{"formula": "RhRu3Ni2", "sg": "Pm", "xc": "r2SCAN+rVV10", "remark": "doubtful: a missing or small moment may come from starting with too little spin, or none", "density of states within about 0.4 eV of the Fermi level [states/eV per atom]": 1.265}
{"formula": "PdRh4V5", "sg": "P4/mmm, #123", "xc": "DFT (PBEsol)", "density of states within about 0.4 eV of the Fermi level [states/eV per atom]": 1.051}
{"formula": "SnY2C", "sg": "R-3m, #166", "xc": "r2SCAN+SOC", "density of states within about 0.4 eV of the Fermi level [states/eV per atom]": 0.274}
{"formula": "Y5BSe4", "sg": "I4/m, #87", "case": "neutral Y vacancy (V(Y)) (next to 2 B and 4 Se), 40 atoms per supercell", "xc": "r2SCAN meta-GGA", "density of states within about 0.4 eV of the Fermi level [states/eV per atom]": 0.282}
{"formula": "Sn3ZrS5Te3", "sg": "P3m1, #156", "xc": "r2SCAN+D3(BJ)", "density of states within about 0.4 eV of the Fermi level [states/eV per atom]": 0.218}
{"formula": "Zr6FeSi2", "sg": "P31m", "case": "Pb substituting for Si, 1 in 6", "xc": "r2SCAN meta-GGA", "density of states within about 0.4 eV of the Fermi level [states/eV per atom]": 0.995}
{"formula": "Mo3NbTi2", "sg": "C2, #5", "case": "Fe-for-Mo substitution (Fe(Mo)) (next to 6 Mo, 4 Nb and 4 Ti), sublattice concentration 1/12", "xc": "HSE06 hybrid DFT", "density of states within about 0.4 eV of the Fermi level [states/eV per atom]": 0.639}
{"formula": "AuPdTi6", "sg": "Pm-3, #200", "case": "Zn-for-Pd substitution (Zn(Pd)), sublattice concentration 1/4", "xc": "r2SCAN+SOC", "density of states within about 0.4 eV of the Fermi level [states/eV per atom]": 1.092}
{"formula": "PdAl", "sg": "P213", "case": "Li substituting for Pd, 1 in 16", "xc": "r2SCAN meta-GGA", "density of states within about 0.4 eV of the Fermi level [states/eV per atom]": 0.224}
{"formula": "Sn2Al3CoLa3", "sg": "P31m, #157", "case": "neutral Al vacancy (V(Al)), 27 atoms per supercell", "xc": "mBEEF", "density of states within about 0.4 eV of the Fermi level [states/eV per atom]": 0.494}
{"formula": "Sn4CuPd", "sg": "Fmmm, #69", "case": "neutral Sn vacancy (V(Sn)), 24 atoms per supercell", "xc": "HISS", "density of states within about 0.4 eV of the Fermi level [states/eV per atom]": 0.338}
{"formula": "Cu2MgBaSi2", "sg": "P-3m1, #164", "xc": "r2SCAN+SOC", "density of states within about 0.4 eV of the Fermi level [states/eV per atom]": 0.432}
{"formula": "InCr2Te4", "sg": "I41/amd, #141", "xc": "DFT (PBEsol)", "density of states within about 0.4 eV of the Fermi level [states/eV per atom]": 0.359, "spin polarisation near the Fermi level [%]": 29.91, "largest spin moment on one atom [μB]": 3.221}
{"formula": "Ba5Mg4In4", "sg": "P-1", "xc": "r2SCAN+SOC", "density of states within about 0.4 eV of the Fermi level [states/eV per atom]": 0.764}
{"formula": "La2Cu3Ga4Ge", "sg": "P-4m2", "case": "neutral Ge-on-Cu antisite (4-fold site), 40-atom cell", "xc": "r2SCAN meta-GGA", "density of states within about 0.4 eV of the Fermi level [states/eV per atom]": 0.351}
{"formula": "TiTa3Mg4N8", "sg": "R-3m, #166", "case": "neutral Ti on the Mg site (Ti(Mg)) (site 1 of 2), 32 atoms per supercell", "xc": "DFT (PBEsol)", "density of states within about 0.4 eV of the Fermi level [states/eV per atom]": 0.291}